DFT results

1. Al₃BC₃ (P6₃cm, #185): r²SCAN energy above the convex hull 0.0 meV per atom, energy of cohesion 5.91 eV/atom, density 2.66 g/cm3 [expt.: Al3BC3 (phase not stated): density 2.58 g/cm³ (ceramic)]
2. Al5O3N3 (Pmm2): r²SCAN energy above the convex hull 117 meV per atom, energy of cohesion 5.99 eV/atom, density 3.01 g/cm3